Simulation summary

strontium hexaaluminate (SrAl₁₂O₁₉) by r2SCAN => n-type DOS effective mass 0.45 m0, N_c at 300 K 7.7e+18 per cm³, energy separation to the next conduction band 0.07 eV, effective hole mass 1.8 m0, hole DOS effective mass 2.6 m0, effective density of states for holes at T = 300 K 1.1e+20 per cm³